DFT results

Formula, Symmetry, System, Theory, Remark, Result
InGa5Al2N8, P-42m, "neutral Al vacancy (site 2 of 2), 32-atom cell", HSEsol, "doubtful: the k-mesh, or the interpolation on it, may be too coarse", calculated max. energy gap near EF 1.394 eV; calculated HOMO-LUMO energy gap ΔEHL 0.000 eV; total spin moment ms of the cell 0.999 Bohr magnetons; maximum atom-resolved spin moment 0.189 Bohr magnetons
CaSnO₃(110) slab, "Cmcm, no. 63", 9.0 Å film, r2SCAN+D3(BJ)-ATM, -, calculated lowest direct band-gap energy E_dir 2.152 eV